First-principles data

| formula | space group | case | method | remark | result |
|---|---|---|---|---|---|
| hexagonal Na3Sb | P6_3/mmc, No. 194 | neutral Cu interstitial, calculated in a cell of 24 atoms | SCAN | doubtful: the moment doesn't fit the electron count, so bands are partly filled on this k-mesh | net magnetic moment of the simulation cell (spin only) 0.811 Bohr magnetons; largest on-site spin moment 0.013 Bohr magnetons |
| rucklidgeite (PbBi2Te4) | R-3m, No. 166 | sheet, 1 layer thick | r²SCAN+rVV10 | - | mean nearest-neighbor separation 3.130 Å; thickness t measured between outermost atomic centres 11.37 Å; a 4.429 Å |
| trigonal TiS2 | P-3m1, No. 164 | sheet, 1 layer thick | DFT-LDA | - | cleavage energy Ecl 0.40 J/m2 |
| hexagonal HfTi3 (0001) | P6_3/mmc, No. 194 | 7.0 Å thin film | r2SCAN meta-GGA | - | mean density of states in a window of roughly ±0.2 eV centred on EF 1.850 states/eV per atom |
| Bi4P4TeS5 | P2/m | - | SevenNet-l3i5 (machine-learned potential) | doubtful: it relaxed to a cell whose proportions differ from the given one's by over 8% | bulk modulus K 15 GPa |
| BiSbSTe2 | R3m | sheet, 1 layer | HSE06@PBE | doubtful | electron affinity χ 4.05 eV |
| SnGe3S4 | Pm | neutral S vacancy (site 2 of 4), 32-atom cell | rev-vdW-DF2 | - | average outward displacement of the defect's nearest neighbors -0.333 Å; maximum displacement of a host atom from its unrelaxed position 0.433 Å |
| cubic MnSe (001) | Fm-3m, No. 225 | 7.7 Å thin film | DFT (PBE) | doubtful: it includes the strain energy of another functional's geometry | γ_surf 0.13 J/m2 |
| HfZr3O8 | Immm | - | DFT-LDA | doubtful: it includes the strain energy of another functional's geometry | enthalpy of formation -3.81 eV per atom |
| cubic SnSi3C4 | P-43m, No. 215 | - | DFT (PBEsol) | - | a 4.527 Å |
| orthorhombic PbSiO4 | Pmn2_1, No. 31 | - | DFT-LDA | - | mean atomic volume 10.5 Å³/atom |
| orthorhombic RuIrO4 | Cmmm, No. 65 | P at the O position (next to 2 Ir and 1 Ru), -1.5% (100) epitaxial strain ({110} in tetragonal indexing), dopant fraction 1/16 | DFT (PBEsol) | - | mean density of states in a window of roughly ±0.4 eV centred on EF 0.508 states/eV per atom |